First-principles data

1. PuRuSi [Pnma]: r²SCAN mean Bader effective charge Q_B of Pu 1.17 e, mean Bader effective charge Q_B of Ru -1.03 e, mean Bader effective charge Q_B of Si -0.14 e
2. Bi2P4O13 [C2/c]: r²SCAN mean Bader effective charge Q_B of Bi 2.22 e, mean Bader effective charge Q_B of P 3.89 e, mean Bader effective charge Q_B of O -1.54 e
3. thallium antimony ditelluride (TlSbTe₂) [R3̄m]: r2SCAN+rVV10 mean Bader effective charge Q_B of Tl 0.42 e, mean Bader effective charge Q_B of Sb 0.66 e, mean Bader effective charge Q_B of Te -0.54 e
4. WNi₆Zn [P4/mmm]: r²SCAN mean Bader effective charge Q_B of W 0.87 e, mean Bader effective charge Q_B of Ni -0.20 e, mean Bader effective charge Q_B of Zn 0.31 e
5. Sr3Ir4Sn4 [I-43m]: r²SCAN mean Bader effective charge Q_B of Sr 1.39 e, mean Bader effective charge Q_B of Ir -1.18 e, mean Bader effective charge Q_B of Sn 0.14 e
6. SnV₃O₉ [Cc]: r2SCAN+U mean Bader effective charge Q_B of Sn 2.69 e, mean Bader effective charge Q_B of V 2.29 e, mean Bader effective charge Q_B of O -1.06 e
7. Ba₆PtIn₂ [P2₁/c]: r²SCAN mean Bader effective charge Q_B of Ba 1.00 e, mean Bader effective charge Q_B of Pt -1.69 e, mean Bader effective charge Q_B of In -2.03 e
8. Ce₄ThO₉ [I4̄]: r2SCAN+U mean Bader effective charge Q_B of Ce 2.29 e, mean Bader effective charge Q_B of Th 2.76 e, mean Bader effective charge Q_B of O -1.33 e
9. NbRh₃Ga₂ [P4/mmm]: r²SCAN mean Bader effective charge Q_B of Nb 1.13 e, mean Bader effective charge Q_B of Rh -0.80 e, mean Bader effective charge Q_B of Ga 0.64 e
10. Ba₂Al₃O₆F [P1̄]: r²SCAN mean Bader effective charge Q_B of Ba 1.65 e, mean Bader effective charge Q_B of Al 2.56 e, mean Bader effective charge Q_B of O -1.69 e, mean Bader effective charge Q_B of F -0.85 e
11. CoNi₁₅ [P4/mmm]: r²SCAN mean Bader effective charge Q_B of Co 0.21 e, mean Bader effective charge Q_B of Ni -0.01 e
12. Rb₃La₂InO₆ [C2/m]: r²SCAN mean Bader effective charge Q_B of Rb 0.81 e, mean Bader effective charge Q_B of La 2.07 e, mean Bader effective charge Q_B of In 1.85 e, mean Bader effective charge Q_B of O -1.40 e
13. Ca₆CuN [C2/m]: r2SCAN+rVV10 mean Bader effective charge Q_B of Ca 0.79 e, mean Bader effective charge Q_B of Cu -2.62 e, mean Bader effective charge Q_B of N -2.15 e
14. CaPtP [I41md]: r²SCAN mean Bader effective charge Q_B of Ca 1.46 e, mean Bader effective charge Q_B of Pt -0.90 e, mean Bader effective charge Q_B of P -0.55 e
15. Ba₂SiS₈O₂₈ [P2₁/c]: r²SCAN mean Bader effective charge Q_B of Ba 1.79 e, mean Bader effective charge Q_B of Si 3.37 e, mean Bader effective charge Q_B of S 4.00 e, mean Bader effective charge Q_B of O -1.39 e
16. Ho₂FeC₄ [Ibam]: r²SCAN mean Bader effective charge Q_B of Ho 1.83 e, mean Bader effective charge Q_B of Fe 0.62 e, mean Bader effective charge Q_B of C -1.07 e
17. Yb2FeAl3 [R-3m]: r²SCAN mean Bader effective charge Q_B of Yb 1.20 e, mean Bader effective charge Q_B of Fe -1.06 e, mean Bader effective charge Q_B of Al -0.44 e
18. PaCuGeO [P4/nmm]: r²SCAN mean Bader effective charge Q_B of Pa 2.24 e, mean Bader effective charge Q_B of Cu -0.12 e, mean Bader effective charge Q_B of Ge -0.81 e, mean Bader effective charge Q_B of O -1.31 e
19. Na₂CaI₂Br₂ [C2/m]: r2SCAN+rVV10 mean Bader effective charge Q_B of Na 0.87 e, mean Bader effective charge Q_B of Ca 1.55 e, mean Bader effective charge Q_B of I -0.80 e, mean Bader effective charge Q_B of Br -0.84 e
20. BiGaAlSe₄ [P4/nnc]: r2SCAN+rVV10 mean Bader effective charge Q_B of Bi 0.85 e, mean Bader effective charge Q_B of Ga 1.07 e, mean Bader effective charge Q_B of Al 2.22 e, mean Bader effective charge Q_B of Se -1.03 e
21. V₈Ga₄₁ [R3̄]: r²SCAN mean Bader effective charge Q_B of V 0.74 e, mean Bader effective charge Q_B of Ga -0.14 e
22. MgSc₂I₆ [C2/m]: r2SCAN+rVV10 mean Bader effective charge Q_B of Mg 1.67 e, mean Bader effective charge Q_B of Sc 1.48 e, mean Bader effective charge Q_B of I -0.77 e
23. Hf₂Ni₃Cu₂ [C2/m]: r²SCAN mean Bader effective charge Q_B of Hf 1.61 e, mean Bader effective charge Q_B of Ni -0.73 e, mean Bader effective charge Q_B of Cu -0.52 e
24. AgAsS₂ [C2/c]: r²SCAN mean Bader effective charge Q_B of Ag 0.43 e, mean Bader effective charge Q_B of As 0.87 e, mean Bader effective charge Q_B of S -0.65 e
25. Zr₂Pd₃Cu₄ [C2/m]: r²SCAN mean Bader effective charge Q_B of Zr 1.69 e, mean Bader effective charge Q_B of Pd -0.78 e, mean Bader effective charge Q_B of Cu -0.26 e
26. Na₆U₂Mo₄O₂₁ [P1̄]: r²SCAN mean Bader effective charge Q_B of Na 0.90 e, mean Bader effective charge Q_B of U 3.06 e, mean Bader effective charge Q_B of Mo 2.73 e, mean Bader effective charge Q_B of O -1.07 e
27. Co₂PtSi₄ [R3̄m]: r²SCAN mean Bader effective charge Q_B of Co -0.82 e, mean Bader effective charge Q_B of Pt -1.04 e, mean Bader effective charge Q_B of Si 0.67 e
28. LaAcCuS₄ [P2₁/m]: r²SCAN mean Bader effective charge Q_B of La 1.91 e, mean Bader effective charge Q_B of Cu 0.48 e, mean Bader effective charge Q_B of Ac 2.09 e, mean Bader effective charge Q_B of S -1.12 e
29. Au₇As [Fm3̄m]: r²SCAN mean Bader effective charge Q_B of Au -0.03 e, mean Bader effective charge Q_B of As 0.22 e
30. BaTeO3 [P21]: r²SCAN mean Bader effective charge Q_B of Ba 1.66 e, mean Bader effective charge Q_B of Te 2.23 e, mean Bader effective charge Q_B of O -1.30 e
31. NiTeO₄ [Imma]: r2SCAN+U+rVV10 mean Bader effective charge Q_B of Ni 1.40 e, mean Bader effective charge Q_B of Te 3.39 e, mean Bader effective charge Q_B of O -1.20 e
32. La₄Ni₃Sn [Pmm2]: r²SCAN mean Bader effective charge Q_B of La 1.12 e, mean Bader effective charge Q_B of Ni -1.08 e, mean Bader effective charge Q_B of Sn -1.24 e